Simulation summary

formula & space group & theory & remark & ΔH_f [eV atom⁻¹] \\
\hline
LaCuSeTe & R-3m & GGA-PBEsol & - & -1.08 \\
Ta2AlC & R-3m & DFT-LDA & - & -0.47 \\
Hf4GeC3 & Pm-3m & HSE & doubtful: it includes the strain energy of another functional's geometry & -0.58 \\
ordered NbTe0.5Se1.5 & P3m1 & r2SCAN+D3(BJ) & - & -0.86 \\
W4TiC5 & Amm2 & DFT-LDA & - & -0.19 \\
TiIrAgAl6 & P4mm & GGA-PBEsol & - & -0.17 \\
P2O2S & P-3m1 & MACE-MPA-0 (machine-learned potential) & doubtful: it relaxed to a cell whose proportions differ from the given one's by over 8% & -0.59 \\
Hf3InN & Pmmm & WC & - & -0.96 \\
Ga2Al2Bi3Sb & C2 & r2SCAN+rVV10 & - & -0.04 \\
LaHSe2 & P21/m & GGA-PBEsol & - & -1.25 \\
W3P2N & R32 & PET-OMAD-S (machine-learned potential) & - & -0.25 \\
Rh2PtCuAl4 & R-3m & DFT-LDA & - & -0.83 \\
Zn5Ag3Al4 & Cm & r²SCAN & - & 0.02 \\
MgIrZn & I4mm & SCAN+rVV10 & - & -0.34 \\
NiZnAs & F-43m & DFT-LDA & - & -0.25 \\
MoAu6Zn & P4/mmm & r2SCAN+rVV10 & - & 0.15 \\
Y6NbSe12 & R-3 & GGA-PBEsol & - & -1.53 \\
Al4P3Bi & R3m & PET-MAD-S 1.6 (machine-learned potential) & - & -0.46 \\
Cs2SI3ClBr2 & Fmm2 & r²SCAN & - & -1.00 \\
CaP2N4 & Cc & r²SCAN & - & -0.97 \\
LaAg3Au & Imm2 & HSE & - & -0.31 \\
MoGeSi & I4mm & GGA-PBEsol & - & -0.40 \\
Cd3ZnS3Te & R3m & r²SCAN & - & -0.75 \\
YScAg2S4 & Cmm2 & r2SCAN+rVV10 & - & -1.53 \\